DFT results

the aqueous cleavage of the Si-N bond of SiF3-N(SiH3)2 (a cluster model of silicon nitride) by F⁻ (1 further explicit water, etchant at 1 mol/L, associative path) was studied in ωB97M-V/C-PCM//B3LYP-D4 (remark: this method missed its lab check; with so few waters the separated reactants lie too high, so the etchant seems too reactive), where its ΔG‡ of TS4 (Si–N bond scission) measured from the separated reactants at 25 °C equals -67.6 kJ/mol and its G(product complex) − G(separated reactants) at 25 °C equals -94.6 kJ/mol.
aqueous Si-O bond rupture in the SiF3-OSi(NH2)3 cluster model of Si oxynitride with H3PO4 as the etching species (associative pathway, 3 additional explicit waters, etchant concentration 1 mol/L) was studied in LC-ωPBE-D3(BJ)/SMD//B3LYP-D4 (remark: this method missed its lab check), where its G_rel of the 4th TS (H transfer, 25 °C, zero at separated reactants) equals -19.6 kJ/mol, its G_rel of the 4th intermediate (adduct, 25 °C, separated reactants as reference) equals -22.8 kJ/mol, its Gibbs free energy at 25 °C of the fifth transition structure (breaking Si–O bond) referenced to the infinitely separated reactants equals -12.7 kJ/mol and its G(product complex) − G(separated reactants) at 25 °C equals -32.9 kJ/mol.